Simulation summary

We ran r2SCAN+rVV10 on wurtzite GaN with Sc on 33.3% of the cation sites ((0001) film at -1% biaxial strain, one quasi-random Ga32Sc16N48 cell) and found that its density is 5.173 g/cm³, its effective polar phonon frequency (perpendicular to c) is 550 cm-1 and its effective polar phonon frequency (along c) is 487 cm-1. We ran r2SCAN+rVV10 on monoclinic (P21/c) ZrO2 where La and Ga occupy 6.25% and 6.25% of the cation sites and compensating vacancies occupy 3.12% of the O sites (zero pressure, one Zr28La2Ga2O62 SQS) and found that its density is 5.825 g/cm³ and its effective polar phonon frequency is 310 cm-1. When monoclinic (P21/c) HfO2 with Al on 12.5% of the cation sites and compensating vacancies on 3.12% of the O sites (clamped to the polar phase's (111) plane at +2% biaxial strain, in its own lowest orientation, one quasi-random Hf28Al4O62 cell) is calculated with r2SCAN+rVV10 (remark: the monoclinic phase is strongly distorted), the density is 9.025 g/cm³ and the effective polar phonon frequency is 283 cm-1. When randomly placed N vacancies in TaN [Fm-3m] (12.0 per 100 lattice sites, or 24% of the N sites) is calculated with PBEsol (remark: the perfect host distorts too), the density is 15.6 g/cm³ and the volume change from the perfect crystal with as many sites (uncertain by 0.5 points or more) is -3.1 %.